Relaxed structures from a DFT study of these cases:
- the reaction Sc(SCH3)2* + F* + CH3SH(g) → Sc(SCH3)3* + HF(g) at a top Sc atom (originally bonded to 5 F) on ScF3(100) at its fivefold site
- the reaction Sc(SCH3)3* → Sc vacancy + Sc(SCH3)3(g) at a top Sc atom (originally bonded to 5 F) on ScF3(100) at its fivefold site
- the reaction Sc* + 3 F* → Sc vacancy + ScF3(g) at a top Sc atom (originally bonded to 5 F) on ScF3(100) at its fivefold site
- the reaction Sc* + 3 F* + 3 CH3SH(g) → Sc vacancy + Sc(SCH3)3(g) + 3 HF(g) at a top Sc atom (originally bonded to 5 F) on ScF3(100) at its fivefold site
- the etch reaction ScF3(s) + 3 CH3SH(g) → Sc(SCH3)3(g) + 3 HF(g) of bulk ScF3 (Pm-3m)
- a top Sc atom (originally bonded to 5 F) carrying 2 SCH3 (the surface has 2 F fewer) on ScF3(100) at its fivefold site
- a top Sc atom (originally bonded to 5 F) carrying 3 SCH3 (the surface has 3 F fewer) on ScF3(100) at its fivefold site

They can include metastable forms and reference structures, such as a clean host or a free molecule. Learned potentials proposed many of the starting structures, and made any amorphous part.

A slab (3 C, 87 F, 9 H, 3 S and 30 Sc atoms), relaxed in r2SCAN+rVV10 with the first 35 atoms held:
132
Lattice="12.7155 0 0 0 12.7155 0 0 0 32.5" pbc="T T F"
F 8.837 1.39 6.002
F 1.21 3.934 6.002
F 6.298 6.477 6
F 11.379 9.02 6.001
F 3.749 11.561 6.002
Sc 8.912 1.263 7.825
Sc 1.282 3.806 7.824
Sc 6.368 6.349 7.822
Sc 11.455 8.892 7.823
Sc 3.825 11.435 7.824
F 10.866 0.598 7.906
F 0.639 1.844 7.917
F 3.237 3.141 7.907
F 5.725 4.387 7.915
F 8.323 5.684 7.906
F 10.812 6.931 7.918
F 0.694 8.227 7.903
F 3.183 9.474 7.919
F 5.78 10.771 7.904
F 8.268 12.017 7.918
F 4.487 0.663 8.087
F 6.963 1.904 8.101
F 9.573 3.205 8.089
F 12.049 4.447 8.099
F 1.943 5.748 8.091
F 4.419 6.989 8.096
F 7.029 8.292 8.088
F 9.506 9.533 8.1
F 12.117 10.835 8.087
F 1.877 12.076 8.102
Sc 0.005 0.001 8.293
Sc 5.091 2.544 8.293
Sc 10.177 5.087 8.293
Sc 2.548 7.63 8.292
Sc 7.634 10.173 8.293
F 8.98 1.131 10.046
F 1.336 3.715 9.987
F 6.429 6.188 9.973
F 11.513 8.787 9.982
F 3.921 11.365 9.962
F 12.632 0.206 10.2
F 5.046 2.672 10.208
F 10 5.244 10.193
F 2.464 7.708 10.207
F 7.575 10.367 10.2
F 12.071 4.514 11.828
F 7.042 8.259 11.839
F 12.149 10.817 11.836
F 9.581 3.176 11.944
Sc 6.384 6.361 11.917
Sc 3.825 11.437 11.91
Sc 8.911 1.275 12.031
F 6.997 1.925 11.958
Sc 1.259 3.807 11.959
F 4.485 7.028 12.005
Sc 11.469 8.91 11.953
F 9.546 9.568 12.032
F 1.936 12.12 11.96
F 4.486 0.632 12.109
F 3.17 3.122 12.108
F 1.985 5.694 12.094
F 10.759 7.016 12.124
F 3.159 9.545 12.091
F 0.623 1.905 12.213
Sc 5.101 2.552 12.241
F 5.689 4.484 12.238
Sc 10.19 5.079 12.22
F 0.633 8.204 12.226
Sc 7.638 10.161 12.225
F 5.722 10.788 12.182
Sc 0.01 12.699 12.244
F 10.803 0.59 12.309
F 8.259 5.692 12.261
Sc 2.562 7.619 12.263
F 8.253 12.076 12.28
F 0.828 3.985 13.966
F 6.375 6.598 14.012
F 11.495 9.342 13.959
F 3.749 11.415 13.982
F 8.821 1.552 14.115
F 5.492 2.457 14.203
F 10.206 4.699 14.186
F 2.722 7.627 14.213
F 7.491 9.684 14.154
F 0.183 12.472 14.195
F 3.157 3.395 14.745
F 11.111 6.978 14.783
F 8.021 12.007 15.126
F 4.024 0.792 15.847
Sc 1.454 3.767 15.826
Sc 11.457 8.709 15.834
Sc 6.472 6.462 15.914
Sc 3.826 11.49 15.886
F 10.785 0.396 15.978
Sc 8.871 0.926 16.022
F 0.715 1.888 16.03
Sc 4.63 2.774 15.994
Sc 10.502 5.483 16.023
F 8.429 5.957 16.049
F 2.138 5.638 16.121
F 0.652 8.169 16.068
F 9.538 9.416 16.052
Sc 7.694 10.265 16.099
F 5.68 4.594 16.178
F 3.299 9.592 16.166
F 12.344 4.672 16.322
F 4.633 7.074 16.273
Sc 2.619 7.624 16.333
F 12.089 10.599 16.324
F 5.725 10.927 16.259
Sc 0.025 12.582 16.288
F 1.964 11.912 16.386
F 7.022 8.323 16.505
S 6.573 1.555 17.13
F 3.024 3.194 17.149
S 9.668 3.241 17.081
F 10.853 7.16 17.157
H 11.854 2.462 17.831
S 8.505 11.784 18.008
F 12.626 0.112 18.121
F 2.557 7.653 18.172
C 10.928 2.756 18.314
H 10.086 9.983 18.433
H 10.861 11.58 18.578
H 7.4 3.215 18.685
C 6.868 2.271 18.774
C 9.963 11.005 18.787
H 10.556 1.911 18.892
H 11.109 3.591 18.988
H 7.473 1.561 19.338
H 5.913 2.406 19.279
H 9.788 10.985 19.861

A slab (3 C, 87 F, 9 H, 3 S and 30 Sc atoms), relaxed in r2SCAN+rVV10 with the first 35 atoms held:
132
Lattice="12.7155 0 0 0 12.7155 0 0 0 32.5" pbc="T T F"
F 8.837 1.39 6.002
F 1.21 3.934 6.002
F 6.298 6.477 6
F 11.379 9.02 6.001
F 3.749 11.561 6.002
Sc 8.912 1.263 7.825
Sc 1.282 3.806 7.824
Sc 6.368 6.349 7.822
Sc 11.455 8.892 7.823
Sc 3.825 11.435 7.824
F 10.866 0.598 7.906
F 0.639 1.844 7.917
F 3.237 3.141 7.907
F 5.725 4.387 7.915
F 8.323 5.684 7.906
F 10.812 6.931 7.918
F 0.694 8.227 7.903
F 3.183 9.474 7.919
F 5.78 10.771 7.904
F 8.268 12.017 7.918
F 4.487 0.663 8.087
F 6.963 1.904 8.101
F 9.573 3.205 8.089
F 12.049 4.447 8.099
F 1.943 5.748 8.091
F 4.419 6.989 8.096
F 7.029 8.292 8.088
F 9.506 9.533 8.1
F 12.117 10.835 8.087
F 1.877 12.076 8.102
Sc 0.005 0.001 8.293
Sc 5.091 2.544 8.293
Sc 10.177 5.087 8.293
Sc 2.548 7.63 8.292
Sc 7.634 10.173 8.293
F 1.341 3.711 9.989
F 6.442 6.216 9.973
F 11.518 8.783 9.973
F 3.949 11.344 9.962
F 8.988 1.137 10.059
F 12.587 0.249 10.186
F 5.038 2.663 10.209
F 10.014 5.216 10.196
F 2.45 7.717 10.208
F 7.541 10.352 10.206
F 12.173 10.813 11.785
F 1.936 12.151 11.809
F 7.016 1.953 11.947
F 12.093 4.532 11.871
Sc 6.378 6.357 11.92
Sc 11.458 8.917 11.942
Sc 3.813 11.441 11.907
Sc 8.921 1.277 12.047
F 9.616 3.168 11.978
Sc 1.273 3.799 11.96
F 4.48 7.04 11.98
F 7.046 8.256 11.956
F 9.539 9.584 11.996
F 4.51 0.623 12.099
F 3.174 3.101 12.128
F 1.994 5.689 12.105
F 10.747 7.022 12.095
F 3.132 9.557 12.116
F 0.606 1.902 12.209
Sc 5.113 2.543 12.246
F 5.677 4.479 12.218
Sc 10.196 5.084 12.223
F 0.617 8.192 12.242
Sc 7.63 10.178 12.249
F 5.692 10.77 12.226
Sc 0.019 12.693 12.198
F 10.806 0.547 12.304
F 8.258 5.677 12.256
Sc 2.555 7.622 12.263
F 8.225 12.101 12.304
F 11.478 9.424 13.928
F 0.923 3.907 13.98
F 6.323 6.51 14.001
F 3.581 11.528 13.982
F 8.785 1.527 14.138
F 0.427 12.367 14.127
F 5.513 2.405 14.208
F 10.253 4.711 14.189
F 2.733 7.636 14.212
F 7.582 9.969 14.2
F 11.037 7.085 14.731
F 3.252 3.387 14.791
F 11.129 0.911 15.168
Sc 1.547 3.788 15.847
Sc 11.452 8.773 15.801
Sc 6.475 6.426 15.901
Sc 3.758 11.525 15.886
F 8.603 12.009 15.878
F 4.081 0.795 16.014
Sc 4.737 2.741 16.034
Sc 10.556 5.561 15.996
F 8.451 5.968 16.002
F 0.657 8.217 16.025
Sc 9.309 1.158 16.054
F 2.199 5.651 16.132
F 5.678 11.023 16.074
Sc 12.678 12.679 16.079
F 0.777 1.905 16.182
F 5.706 4.572 16.235
F 12.427 4.752 16.207
F 9.579 9.424 16.168
F 3.243 9.638 16.187
F 12.13 10.708 16.203
F 4.629 7.067 16.281
Sc 2.625 7.648 16.329
Sc 7.667 10.237 16.276
F 7.002 8.277 16.351
F 1.886 12.038 16.503
S 6.875 1.673 17.062
F 10.963 7.191 17.137
F 3.118 3.207 17.181
S 9.839 3.464 17.268
S 10.968 0.291 17.98
H 12.058 2.956 18.146
F 7.594 10.456 18.11
F 2.504 7.688 18.166
H 11.187 10.63 18.392
C 11.169 3.454 18.522
H 7.284 3.531 18.575
C 6.98 2.494 18.688
H 9.532 11.2 18.713
H 11.406 4.483 18.792
C 10.589 11.432 18.816
H 6.012 2.428 19.185
H 7.718 1.974 19.296
H 10.81 2.923 19.4
H 10.839 11.547 19.869

A slab (3 C, 87 F, 9 H, 3 S and 30 Sc atoms), relaxed in r2SCAN+rVV10 with the first 35 atoms held:
132
Lattice="12.7155 0 0 0 12.7155 0 0 0 32.5" pbc="T T F"
F 8.837 1.39 6.002
F 1.21 3.934 6.002
F 6.298 6.477 6
F 11.379 9.02 6.001
F 3.749 11.561 6.002
Sc 8.912 1.263 7.825
Sc 1.282 3.806 7.824
Sc 6.368 6.349 7.822
Sc 11.455 8.892 7.823
Sc 3.825 11.435 7.824
F 10.866 0.598 7.906
F 0.639 1.844 7.917
F 3.237 3.141 7.907
F 5.725 4.387 7.915
F 8.323 5.684 7.906
F 10.812 6.931 7.918
F 0.694 8.227 7.903
F 3.183 9.474 7.919
F 5.78 10.771 7.904
F 8.268 12.017 7.918
F 4.487 0.663 8.087
F 6.963 1.904 8.101
F 9.573 3.205 8.089
F 12.049 4.447 8.099
F 1.943 5.748 8.091
F 4.419 6.989 8.096
F 7.029 8.292 8.088
F 9.506 9.533 8.1
F 12.117 10.835 8.087
F 1.877 12.076 8.102
Sc 0.005 0.001 8.293
Sc 5.091 2.544 8.293
Sc 10.177 5.087 8.293
Sc 2.548 7.63 8.292
Sc 7.634 10.173 8.293
F 8.985 1.145 10.045
F 1.329 3.712 9.983
F 6.423 6.19 9.971
F 11.498 8.74 9.959
F 3.938 11.365 9.968
F 12.622 0.198 10.197
F 5.047 2.656 10.204
F 10.034 5.269 10.207
F 2.471 7.716 10.203
F 7.567 10.361 10.204
F 12.04 4.447 11.809
F 6.976 8.271 11.819
Sc 6.383 6.352 11.918
Sc 11.464 8.894 11.904
F 12.075 10.821 11.857
Sc 3.822 11.435 11.918
F 1.908 12.053 11.919
Sc 8.902 1.26 12.032
F 6.972 1.854 11.957
F 9.52 3.188 12.032
Sc 1.252 3.809 11.957
F 4.464 6.969 12.021
F 9.529 9.496 12.021
F 4.425 0.642 12.12
F 3.181 3.177 12.085
F 1.926 5.72 12.074
F 3.223 9.523 12.08
F 0.674 1.885 12.223
Sc 5.093 2.547 12.237
F 5.744 4.458 12.21
F 8.282 5.749 12.241
F 0.649 8.272 12.18
Sc 7.628 10.143 12.235
F 5.736 10.837 12.234
Sc 0.01 12.7 12.237
F 10.821 0.636 12.296
Sc 10.192 5.073 12.269
F 10.846 7.001 12.279
Sc 2.564 7.619 12.258
F 8.317 12.033 12.272
F 0.798 4.034 13.943
F 11.495 9.246 13.939
F 6.355 6.564 14.013
F 3.657 11.414 13.99
F 8.799 1.463 14.103
F 7.503 9.581 14.147
F 5.45 2.479 14.189
F 10.27 4.914 14.243
F 2.664 7.671 14.208
F 0.2 12.455 14.18
F 3.104 3.374 14.724
F 7.777 11.93 15.083
F 10.649 12.667 15.729
F 4.036 0.775 15.846
Sc 1.409 3.818 15.816
Sc 11.482 8.995 15.832
F 0.662 1.937 15.944
Sc 6.403 6.408 15.923
F 10.783 7.158 15.892
Sc 3.714 11.506 15.9
Sc 8.807 0.728 15.976
Sc 4.567 2.763 15.986
F 2.147 5.669 16.077
F 8.239 5.686 16.133
F 0.582 8.203 16.063
F 9.548 9.599 16.059
Sc 7.577 10.203 16.095
F 5.521 4.601 16.199
F 3.128 9.638 16.187
Sc 12.648 0.029 16.255
Sc 10.346 5.2 16.346
F 4.59 7.151 16.263
Sc 2.566 7.643 16.333
F 5.598 10.846 16.268
F 12.361 4.676 16.352
F 12.241 10.696 16.444
F 1.89 12.06 16.438
F 7.049 8.25 16.509
S 9.988 2.74 16.922
S 6.571 1.642 17.095
F 2.952 3.191 17.135
S 8.362 11.718 18.013
F 12.323 0.318 18.052
F 10.23 5.638 18.139
H 7.6 3.522 18.224
F 2.48 7.657 18.17
H 10.747 11.34 18.324
C 7.003 2.666 18.534
H 9.799 9.848 18.614
C 10.419 2.585 18.689
C 9.837 10.928 18.75
H 11.498 2.662 18.792
H 10.105 1.608 19.047
H 6.089 2.994 19.028
H 7.574 2.056 19.232
H 9.931 3.383 19.241
H 9.819 11.142 19.816

A slab (3 C, 87 F, 9 H, 3 S and 30 Sc atoms), relaxed in r2SCAN+rVV10 with the first 35 atoms held:
132
Lattice="12.7155 0 0 0 12.7155 0 0 0 32.5" pbc="T T F"
F 8.837 1.39 6.002
F 1.21 3.934 6.002
F 6.298 6.477 6
F 11.379 9.02 6.001
F 3.749 11.561 6.002
Sc 8.912 1.263 7.825
Sc 1.282 3.806 7.824
Sc 6.368 6.349 7.822
Sc 11.455 8.892 7.823
Sc 3.825 11.435 7.824
F 10.866 0.598 7.906
F 0.639 1.844 7.917
F 3.237 3.141 7.907
F 5.725 4.387 7.915
F 8.323 5.684 7.906
F 10.812 6.931 7.918
F 0.694 8.227 7.903
F 3.183 9.474 7.919
F 5.78 10.771 7.904
F 8.268 12.017 7.918
F 4.487 0.663 8.087
F 6.963 1.904 8.101
F 9.573 3.205 8.089
F 12.049 4.447 8.099
F 1.943 5.748 8.091
F 4.419 6.989 8.096
F 7.029 8.292 8.088
F 9.506 9.533 8.1
F 12.117 10.835 8.087
F 1.877 12.076 8.102
Sc 0.005 0.001 8.293
Sc 5.091 2.544 8.293
Sc 10.177 5.087 8.293
Sc 2.548 7.63 8.292
Sc 7.634 10.173 8.293
F 8.979 1.132 10.046
F 1.333 3.717 9.988
F 6.422 6.185 9.972
F 11.492 8.791 9.985
F 3.898 11.37 9.962
F 12.638 0.2 10.202
F 5.04 2.677 10.207
F 10.007 5.245 10.194
F 2.486 7.707 10.208
F 7.614 10.357 10.201
F 12.078 4.533 11.835
F 7.065 8.251 11.83
F 12.149 10.818 11.833
F 6.997 1.943 11.942
F 9.596 3.17 11.948
Sc 6.385 6.361 11.915
Sc 3.82 11.439 11.91
Sc 8.904 1.276 12.03
Sc 1.259 3.807 11.959
F 4.495 7.046 12.022
Sc 11.47 8.91 11.96
F 1.937 12.13 11.99
F 4.492 0.631 12.108
F 3.164 3.111 12.105
F 2.003 5.689 12.096
F 10.735 7.025 12.139
F 3.141 9.553 12.103
F 9.55 9.581 12.103
F 5.716 10.776 12.121
F 0.605 1.911 12.211
Sc 5.098 2.553 12.238
F 5.672 4.491 12.244
Sc 10.19 5.08 12.218
F 8.253 5.671 12.246
F 0.631 8.182 12.188
Sc 7.632 10.16 12.226
F 10.79 0.582 12.316
Sc 2.563 7.619 12.265
F 8.228 12.083 12.275
Sc 0.003 12.7 12.253
F 0.841 3.985 13.969
F 6.408 6.598 14.009
F 11.582 9.319 13.961
F 3.821 11.404 13.99
F 8.782 1.558 14.116
F 7.371 9.696 14.149
F 5.505 2.444 14.199
F 10.196 4.712 14.186
F 2.709 7.636 14.218
F 0.176 12.471 14.199
F 3.167 3.357 14.741
F 11.214 6.947 14.79
F 8.132 11.96 15.109
Sc 1.468 3.753 15.827
Sc 11.483 8.702 15.84
F 10.78 0.383 15.944
F 4.102 0.767 15.893
Sc 6.498 6.453 15.909
F 9.541 9.363 15.893
Sc 3.851 11.472 15.896
Sc 8.869 0.93 16.02
F 0.723 1.884 16.03
Sc 4.649 2.767 15.99
Sc 10.536 5.481 16.02
F 2.169 5.624 16.111
F 8.45 5.944 16.06
F 0.682 8.173 16.122
Sc 7.722 10.236 16.08
F 5.702 4.585 16.173
F 3.344 9.577 16.188
F 12.376 4.672 16.336
F 4.657 7.062 16.251
Sc 2.641 7.607 16.34
F 12.08 10.589 16.338
F 5.769 10.957 16.337
F 1.98 11.906 16.344
Sc 0.016 12.569 16.305
F 7.038 8.313 16.522
S 9.729 3.216 17.044
F 3.047 3.189 17.147
F 10.844 7.161 17.15
S 6.609 1.636 17.187
H 11.922 2.555 17.871
S 8.807 11.655 17.936
F 12.667 0.122 18.125
F 2.629 7.617 18.181
C 10.941 2.702 18.311
H 7.237 3.625 18.421
C 6.936 2.615 18.687
H 10.626 1.759 18.755
H 6.63 12.218 18.869
H 10.989 3.464 19.087
H 7.747 2.15 19.244
H 6.036 2.624 19.301
C 7.555 11.795 19.255
H 7.374 10.808 19.677
H 7.949 12.438 20.04

A molecule (3 C, 9 H, 3 S and 1 Sc atoms), relaxed in r2SCAN+rVV10:
16
pbc="F F F"
Sc 0.921 -0.243 0.239
S 1.741 0.233 2.408
C 0.467 -0.91 3.054
H 0.948 -1.684 3.647
H -0.108 -1.416 2.262
H -0.247 -0.365 3.666
S 2.08 0.774 -1.562
C 0.697 1.928 -1.266
H 1.073 2.9 -0.954
H 0.085 2.031 -2.16
H -0.025 1.613 -0.475
S -1.254 -1.197 -0.124
C -1.542 -0.947 -1.914
H -1.797 -1.906 -2.36
H -2.377 -0.262 -2.044
H -0.662 -0.549 -2.419

A molecule (3 C, 9 H, 3 S and 1 Sc atoms), relaxed in r2SCAN+rVV10:
16
pbc="F F F"
Sc -0.514 -0.819 -0.182
S 0.531 -2.713 -1.147
C 1.636 -2.773 0.311
H 1.558 -3.752 0.779
H 2.663 -2.591 0.004
H 1.388 -2.023 1.077
S -2.335 0.101 -1.39
C -0.938 1.166 -1.888
H -1.135 2.205 -1.629
H -0.753 1.074 -2.956
H 0.035 0.94 -1.389
S 0.495 0.428 1.605
C -0.511 1.955 1.68
H -0.851 2.094 2.704
H 0.111 2.802 1.396
H -1.38 1.905 1.026
